Formula	Case	Theory	Remark	log10 of the rate coefficient for molecular desorption in s⁻¹ at 150 °C
bare Ru(0001) surface	(2,4-dimethylpentadienyl)(ethylcyclopentadienyl)ruthenium adsorbed on a full inhibitor layer of butanethiol (bound by BuSH → C4H9S* + ½ H2; 5.7 per nm²), less one molecule per cell,, 1.57 nm² supercell	transition-state theory on r2SCAN+rVV10	not checked against measurements; with estimated vibrations	12.7